Computed values

| Crystal | Space group | System | Method | Remark | Surface energy [J/m2] |
|---|---|---|---|---|---|
| Ni2AgCuIn8 | P422 | (110) surface, 9.3 Å film | HISS | doubtful: it includes the strain energy of another functional's geometry | 0.67 |